{"formula": "Cu3Ba6N5", "sg": "P42mc", "xc": "DFT-r2SCAN", "electron effective mass m* [m₀]": 0.80}
{"formula": "NiMoO4·H2O", "sg": "C2/c", "xc": "r²SCAN+U", "electron effective mass m* [m₀]": 3.20}
{"formula": "BaCO3 (barium carbonate)", "sg": "C2/c", "xc": "DFT-r2SCAN", "electron effective mass m* [m₀]": 0.91}
{"formula": "CeSrTl2S4", "sg": "P2/m", "xc": "r²SCAN+rVV10", "electron effective mass m* [m₀]": 13.00}